| formula | symmetry | case | theory | remark | result |
|---|---|---|---|---|---|
| Cu₂ZnGeTe₃Se | Cm, no. 8 | - | a search for surface states (r2SCAN+rVV10, from the crystal's gap and with no slab) | with no slab calculated | surface band gap (semilocal DFT) 0.00 eV |
| HgGeSe | P21/m | - | r2SCAN+rVV10 | - | atomic volume 25.5 Å^3/atom |
| RbIn3S5 | P2/m | - | r2SCAN+rVV10 | - | mass per unit volume 4.44 g/cm3; formation energy with respect to competing phases -7 meV per atom; atomization energy per atom 3.66 eV/atom |
| Mg₇Al₂₂O₄₀ | Cm, no. 8 | - | HSE06 | - | atomic volume 9.3 Å^3/atom |
| BaGeTeO₆ (20-23) | P-6c2, no. 188 | - | r2SCAN+rVV10 | may be polar | surface energy γ 1.17 J m-2 |
| zinc germanate (Zn₂GeO₄) | Pnma, no. 62 | - | r2SCAN+rVV10 | - | total magnetic moment per atom 0.00 μ_B/atom |
| NbCuAl2 | P4/mmm | - | RPA on RPBE's orbitals, for r2SCAN's lowest face | - | RPA surface energy 2.18 J m-2 |
| PdGeS₃ | C2/m, no. 12 | Cr-for-Ge substitution (Cr_Ge) | the study of a defect (r2SCAN+rVV10, against HSE06's band edges) | - | defect formation energy at mid-gap under the most favorable growth conditions 1.40 eV |
| SrAu₂SnS₄ | I222, no. 23 | - | r2SCAN | - | formation energy per atom -0.82 eV/atom |
| InAlO3 | P63/mmc | interstitial Cu | r2SCAN, against HSE06's band edges | with a trapped carrier that spread in a larger cell | EC − ED 0.07 eV |
| Ca₂Rh₃Si₅ (021) | C2/c, no. 15 | - | r2SCAN | - | surface energy γ 1.37 J m-2 |
| Dy₁₃Tl₂ | C2/m, no. 12 | - | r2SCAN | - | atomic volume 29.9 Å^3/atom |
| Pb₁₅Tm₈MgSb₈O₄₈ (1-10) | P1, no. 1 | - | r2SCAN | - | surface energy γ 0.83 J m-2 |
| Hg₂CdSeS₂ (310) | Cmc2₁, no. 36 | - | r2SCAN+rVV10 | perhaps lowered by a distortion | surface energy γ 0.36 J m-2 |
| Nb3Cr3C | Fd-3m | - | PBEsol | - | incompressibility 254 GPa |
| AlZr₄N₃ (10-10) | P6₃/mmc, no. 194 | - | r2SCAN | - | r2SCAN-calculated fluorine adsorption energy ΔE_F -2.564 eV |
| Sc₃P₂Te | P6₃/mmc, no. 194 | - | r2SCAN | - | surface energy of the most stable facet and termination 0.90 J m-2; electron work function for the energetically most favorable surface orientation and termination 3.78 eV |
| Ra₃Al₅ (0001) | P6₃/mmc, no. 194 | - | r2SCAN | - | WF 2.20 eV |
| Bi2GaSe4 | R-3m | - | r2SCAN+rVV10 | - | atomic volume 26.4 Å^3/atom |
| Pd13Sn2 | P-1 | - | r2SCAN | - | modulus of rigidity 47 GPa; Young's modulus 129 GPa |
| ZrPdAs | Pmmn, no. 59 | - | r2SCAN | - | mass per unit volume 8.75 g/cm3; formation energy with respect to competing phases 36 meV per atom; atomization energy per atom 5.21 eV/atom; electronic density of states at the Fermi level N(EF) 0.38 per eV per atom |
| Mn₂Co₃Al (01-12) | P-3m1, no. 164 | - | r2SCAN | - | WF 3.95 eV |
| K₈Ag₈YBi₇Cl₄₀ | P-1, no. 2 | - | HSEsol | - | total magnetic moment per atom 0.00 μ_B/atom |
| BiInSe₃ | R3m, no. 160 | - | r2SCAN+rVV10 | - | mass per unit volume 6.85 g/cm3; formation energy with respect to competing phases 4 meV per atom; atomization energy per atom 3.21 eV/atom |